First-principles data

A substitutional Co impurity at the Ga site in α-gallium(III) nitride (charge 0, spin 2, about Cs symmetry, nucleus: Ga with 4 N at 1.94 to 1.95 Å, 3.18 Å from the atom with the most spin, mean of 2 alike, the higher in isotropic coupling's size of 2 such) was studied in PBEsol on HSE06 geometries (remark: not a gapped ground state in this method), where its C_Q(⁶⁹Ga) equals -2.16 MHz and its Voronoi spin population of the atom equals 0.012 electrons.
A substitutional Co impurity at the Ga site in beta-gallia (charge +1, spin 1/2, on the Ga site with 6 O at a mean 2.00 Å, about Cs symmetry, nucleus: Ga with 4 O at 1.82 to 1.90 Å, 3.3 Å from the atom with the most spin) was studied in HSE06, where its C_Q(⁶⁹Ga) equals 18.3 MHz, its quadrupolar asymmetry parameter η_Q equals 0.41, its Voronoi spin population of the atom equals 0.002 electrons, its s-orbital spin population in the atom's PAW sphere equals 0.001 electrons and its p-projected spin magnetization within the atom's PAW sphere equals 0.002 electrons.